DFT results

When the ScIn₂GaO₆ (112) surface in Pna2₁ is calculated with r2SCAN, the surface energy is 1.32 J/m². We ran PBEsol on the PdAl₃ (11-26) surface in P6₃/mmc (remark: perhaps lowered by a distortion) and found that its surface energy is 0.69 J/m². We ran r2SCAN+rVV10 on the CdZn₂BeTe₄ (110) surface in P-42m and found that its surface energy is 0.42 J/m². When the BeGaAsTe (110) surface in P222₁ is calculated with r2SCAN+rVV10, the surface energy is 0.69 J/m². When the Ta₃Co₁₆ (11-20) surface in P6₃/m is calculated with r2SCAN, the surface energy is 2.63 J/m². When the Be₃GePN₅ (211) surface in P-4 is calculated with r2SCAN (remark: may be polar), the surface energy is 2.79 J/m². When the Sr₃TeSe₂ (01-13) surface in P-3m1 is calculated with r2SCAN+rVV10, the surface energy is 0.65 J/m². We ran r2SCAN on the (010) surface of InAlCl4 in P21/c and found that its surface energy is 0.05 J/m². We ran r2SCAN on the BaLaCuThS₅ (011) surface in Fmmm and found that its surface energy is 0.65 J/m². We ran r2SCAN on the CaCuN (102) surface in P4₂/mmc and found that its surface energy is 1.40 J/m². When the Cs₂Ba₄NiZn₄Si₂₉ (110) surface in I-4 (spin-restricted) is calculated with r2SCAN, the surface energy is 0.94 J/m². When the NiIrGe₂ (001) surface in Pmn2₁ (spin-restricted) is calculated with r2SCAN+rVV10, the surface energy is 2.02 J/m². When the W₂Be₁₇ (0001) surface in R-3m is calculated with r2SCAN+rVV10, the surface energy is 2.54 J/m². We ran r2SCAN+rVV10 on the Li₄Mg₃Zn₉In₄S₂₀ (100) surface in P1 (remark: may be polar) and found that its surface energy is 0.80 J/m². When the chalcopyrite zinc germanium arsenide (102) surface in I-42d is calculated with r2SCAN, the surface energy is 0.74 J/m². We ran r2SCAN on the half-Heusler HfPtGe (100) surface and found that its surface energy is 2.10 J/m². We ran r2SCAN on the (0001) surface of Mg2Mo2C in P-3m1 and found that its surface energy is 0.74 J/m². When the NaCu₂SbS₄ (101) surface in I-4 is calculated with r2SCAN+rVV10, the surface energy is 0.40 J/m². When the perovskite lanthanum scandate (101) surface is calculated with r2SCAN, the surface energy is 1.42 J/m². We ran r2SCAN+rVV10 on the Ag₂PbBeS₄ (114) surface in I-4 (remark: may be polar) and found that its surface energy is 0.56 J/m². We ran r2SCAN+D4 on the YCuI₄ (201) surface in C2/m and found that its surface energy is 0.12 J/m². When the Ag₈NbP₇N₁₆ (011) surface in C2 is calculated with r2SCAN (remark: may be polar), the surface energy is 1.42 J/m². When the Ni₃PdB₂ (131) surface in Fmm2 (spin-restricted) is calculated with r2SCAN, the surface energy is 1.89 J/m². When the (211) surface of GaB3As4 in I-42m is calculated with r2SCAN+rVV10, the surface energy is 1.28 J/m².